First-principles data

1. Hg2MgZn3S6 (Cm, No. 8): LDA (remark: doubtful: it includes the strain energy of another functional's geometry) ΔH_mix relative to HgZn2S3 (R3m) and HgMg2S3 (R3m) 7.653 meV/atom